r2SCAN+rVV10 gives Nb_6 cluster adsorbed on Ir(111) (most stable flat-lying geometry) a closest Nb···Nb contact within the cluster of 2.81 Å, a shortest distance to a surface Ir atom of 2.49 Å, a net Bader charge of the cluster of 4.18 e, a total Hirshfeld spin moment of the cluster of 4.7 Bohr magnetons and a cluster–support adhesion energy, E_adh (gas-phase cluster fixed in the adsorbed geometry as reference, positive for binding) of 25.89 eV.

LAK on r2SCAN geometries gives an H atom (neighbours Zn at 1.71 Å (which has 3 O), Zn at 1.74 Å (3 O), Zn at 1.75 Å (3 O); nearest O at 2.47 and 2.60 Å) at interstitial H (charge -1; as H on metal; nearest metals Zn at 1.7 Å, Zn at 1.7 Å, Zn at 1.7 Å, Zn at 3.3 Å and Zn at 3.4 Å) in amorphous InZnO_x (In/Zn = 1/5) (remark: such values missed their lab check, which had only other elements; a learned potential made the glass; usually not the lowest form at this charge) a C_Q(²H) of -0.055 MHz and an EFG tensor asymmetry of 0.82.